First-principles data

According to rVV10, GaOBr (Pmmn) (remark: doubtful) has a hole eff. mass (directional harmonic avg.) of 1.276 m0.
At the GGA-PBEsol level, ZnS (P3m1, no. 156) (biaxial ε$_∥$ = -2.4%, (11-20) plane) shows a hole eff. mass (directional harmonic avg.) of 0.387 m0, an energy difference ΔE with respect to the unstrained lattice of 10.32 meV per atom and a mean biaxial stress (tension positive) of -3.401 GPa. Experimentally, unstrained ZnS (phase not stated) has a hole mass of 0.57 m_e (weighted average).
According to GGA-PBEsol, BaCaGeS4 (P21/m) (-1% uniaxial strain along [100]) has a hole eff. mass (directional harmonic avg.) of 0.636 m0, an energy difference ΔE with respect to the unstrained lattice of 0.459 meV per atom and a uniaxial stress (+ tensile, − compressive) of -0.508 GPa.
At the GGA-PBEsol level, MgZn$_6$Se$_5$Te$_2$ (R3m, no. 160) ((0001) in-plane biaxial strain of +1.6%, no out-of-plane cell relaxation) (remark: doubtful: the gap is so narrow that the bands may be inverted) shows a hole eff. mass (directional harmonic avg.) of 0.274 m0.
According to GLLB-SC, Ge$_3$Cl$_2$Br$_4$ (P-3m1, no. 164) ((0001) in-plane biaxial strain of +3.6%, no out-of-plane cell relaxation) has a hole eff. mass (directional harmonic avg.) of 1.844 m0.
At the r²SCAN level, KNbO$_3$ (P4mm, no. 99) (applied [110]–[001] shear of +5.4%) (remark: doubtful) shows a hole eff. mass (directional harmonic avg.) of 1.505 m0.
According to TASK, CTl$_4$Cl$_6$O (R3m, no. 160) has a hole eff. mass (directional harmonic avg.) of 1.228 m0.
According to GLLB-SC, K2NiF4-type Rb$_2$ZnF$_4$ has a hole eff. mass (directional harmonic avg.) of 1.504 m0.
According to rev-vdW-DF2, PbS (Cmcm, no. 63) has a hole eff. mass (directional harmonic avg.) of 0.205 m0. Experimentally, PbS (Fm-3m) has a hole mass of 0.1 m_e (approximate).
According to r²SCAN, NaInSe$_2$ (I-42d, no. 122) has a hole eff. mass (directional harmonic avg.) of 0.571 m0.
According to SOGGA11, SrCaCd$_4$Al$_4$N$_8$ (P1, no. 1) (remark: doubtful) has a hole eff. mass (directional harmonic avg.) of 1.810 m0.
At the HISS level, C10H8Cl2F2N2Pt (P-1) (at 1.5 GPa) (remark: doubtful) shows a hole eff. mass (directional harmonic avg.) of 6.402 m0.